DFT-r2SCAN gives Bi₂SiO₅ [Aem2] a volume of 13.8 Å³ per atom.